DFT results

We ran r²SCAN on rhombohedral ordered In₀.₅Ga₁.₅O₃ (R3) and found that its shear modulus μ is 89 GPa and its E-modulus is 235 GPa.
When trigonal BaCa₂O₃ (P3̄m1) is calculated with r²SCAN, the shear modulus μ is 58 GPa and the E-modulus is 146 GPa.
We ran r²SCAN on monoclinic Ti₃Nb₂Mo (C2/m) and found that its shear modulus μ is 46 GPa and its E-modulus is 126 GPa.
We ran r²SCAN on CaPbTi2O6 (Amm2) and found that its shear modulus μ is 51 GPa and its E-modulus is 130 GPa.